First-principles data

## AsF4 in No. 1
r2SCAN+D3(BJ) results
distance from As to its farthest first-shell neighbor: 1.955 Å

## In3GaAl4SbAs7 in No. 6, under biaxial strain of +3.6% in the (100) plane
HSE results
distance from As to its farthest first-shell neighbor: 2.670 Å
lattice strain perpendicular to the (100) planes: -2.752 %

## Hg2Ge2PAs3 in No. 5, under biaxial strain of -0.5% in the (001) plane
r²SCAN results
distance from As to its farthest first-shell neighbor: 2.659 Å
lattice strain perpendicular to the (001) planes: 0.354 %

## alpha-As2Te3, +2% strain applied along the [001] axis
r2SCAN+D3(BJ) results
distance from As to its farthest first-shell neighbor: 2.997 Å
⟨ε⊥⟩: -0.372 %

## Ga3AlN2As2 in No. 6, under biaxial strain of +1% in the (001) plane
r²SCAN results
distance from As to its farthest first-shell neighbor: 2.449 Å
lattice strain perpendicular to the (001) planes: -0.518 %

## Ag3AsS4 in No. 31, at a pressure of 2 GPa
HSE results
distance from As to its farthest first-shell neighbor: 2.178 Å
volume strain εV: -3.814 %

## Ga7P2As3Sb2 in Cm, at 1 GPa
r²SCAN results
distance from As to its farthest first-shell neighbor: 2.474 Å
volume strain εV: -1.423 %

## Zn2Ge2PAs3 in No. 1
r²SCAN results
distance from As to its farthest first-shell neighbor: 2.532 Å

## AsNS2F6 in No. 12, at a pressure of 4 GPa
HSE06+D3 results
distance from As to its farthest first-shell neighbor: 1.737 Å
volume strain εV: -16.09 %

## MoAs2 in Cmc21, at 12 GPa
r²SCAN results
distance from As to its farthest first-shell neighbor: 2.553 Å
volume strain εV: -6.594 %

## Mg2ZnAs2 in Ibam, +1.5% uniaxial strain along [001]
r²SCAN results
distance from As to its farthest first-shell neighbor: 2.910 Å
⟨ε⊥⟩: -0.544 %

## In3GaAs2Sb2 in No. 25, +0.5% strain applied along the [010] axis
r²SCAN results
distance from As to its farthest first-shell neighbor: 2.675 Å
⟨ε⊥⟩: -0.136 %